Simulation summary

GGA-PBEsol run on Ge, substitutional Ru dopant, neutral (remark: from a small supercell, whose images affect the defect strongly) finished: ruthenium–germanium distance for the 4 closest germanium neighbors = 2.37 Å